{"formula": "Sc2SbO2", "sg": "I4/mmm", "case": "Mo substituting for Sb, 1 in 5", "xc": "GGA-PBEsol", "density of states within about 0.4 eV of the Fermi level [states/eV per atom]": 0.283, "spin polarisation near the Fermi level [%]": 2.25, "net spin moment of the cell [μB]": 2.269, "largest spin moment on one atom [μB]": 1.496}
{"formula": "IrRh6Zn", "sg": "P4/mmm", "case": "neutral zinc antisite on the rhodium site (ZnRh) (next to 2 Ir, 8 Rh and 2 Zn), 32-atom supercell", "xc": "r²SCAN", "density of states within about 0.4 eV of the Fermi level [states/eV per atom]": 1.015}
{"formula": "purple gold (AuAl2)", "xc": "HSE12s", "density of states within about 0.4 eV of the Fermi level [states/eV per atom]": 0.258}
{"formula": "ZrNi4P2", "sg": "P4_2/mnm", "case": "neutral nickel vacancy defect (VNi), 28-atom supercell", "xc": "r²SCAN", "density of states within about 0.4 eV of the Fermi level [states/eV per atom]": 0.688}
{"formula": "Cu2Al3", "sg": "P-3m1", "case": "tin dopant on an aluminum site (SnAl) (6-fold site), 1 in every 18 substituted", "xc": "DFT-LDA", "density of states within about 0.4 eV of the Fermi level [states/eV per atom]": 0.280}
{"formula": "Y2AuIn8", "sg": "P4/mmm", "case": "neutral indium vacancy defect (VIn) (site 1 of 3), 33-atom supercell", "xc": "GGA-PBEsol", "density of states within about 0.4 eV of the Fermi level [states/eV per atom]": 0.403}
{"formula": "Fe2Pt3", "sg": "Fdd2", "xc": "EV93", "density of states within about 0.4 eV of the Fermi level [states/eV per atom]": 0.788, "spin polarisation near the Fermi level [%]": -53.65, "largest spin moment on one atom [μB]": 3.140}
{"formula": "In4Ga2N5As", "sg": "P1", "case": "neutral Ga-on-In antisite (site 1 of 4), 24-atom cell", "xc": "HISS", "density of states within about 0.4 eV of the Fermi level [states/eV per atom]": 0.051}
{"formula": "NbW2Mo8", "sg": "C2/m", "case": "neutral niobium antisite on the tungsten site (NbW), 33-atom supercell", "xc": "HSE", "density of states within about 0.4 eV of the Fermi level [states/eV per atom]": 0.393}
{"formula": "Ti2NbCN2", "sg": "I4/mmm", "case": "neutral carbon vacancy defect (VC), 30-atom supercell", "xc": "HSEsol", "density of states within about 0.4 eV of the Fermi level [states/eV per atom]": 0.315}
{"formula": "zircon-type LuCrO4", "case": "neutral oxygen vacancy defect (VO), 36-atom supercell", "xc": "r²SCAN", "density of states within about 0.4 eV of the Fermi level [states/eV per atom]": 0.334, "spin polarisation near the Fermi level [%]": 99.97, "net spin moment of the cell [μB]": 8, "largest spin moment on one atom [μB]": 1.950}
{"formula": "ScTe", "sg": "P4/nmm", "case": "neutral tellurium vacancy defect (VTe), 32-atom supercell", "xc": "HSE", "density of states within about 0.4 eV of the Fermi level [states/eV per atom]": 0.500}
{"formula": "CrIr3", "sg": "Pm-3m", "case": "germanium dopant on a chromium site (GeCr), 1 in every 8 substituted", "xc": "r2SCAN+rVV10", "density of states within about 0.4 eV of the Fermi level [states/eV per atom]": 0.682, "spin polarisation near the Fermi level [%]": 31.60, "largest spin moment on one atom [μB]": 2.495}
{"formula": "ordered Hf0.2Ti0.8N", "sg": "I4/mmm", "case": "tantalum dopant on a hafnium site (TaHf), 1 in every 5 substituted", "xc": "GGA-PBEsol", "density of states within about 0.4 eV of the Fermi level [states/eV per atom]": 0.408}
{"formula": "Sr2CaAg3", "sg": "P-3m1", "xc": "HSE", "density of states within about 0.4 eV of the Fermi level [states/eV per atom]": 0.630}
{"formula": "Au5Ag2In6Sb2", "sg": "P1", "case": "tin dopant on an indium site (SnIn) (site 4 of 6), 1 in every 12 substituted", "xc": "r2SCAN+SOC", "density of states within about 0.4 eV of the Fermi level [states/eV per atom]": 0.311}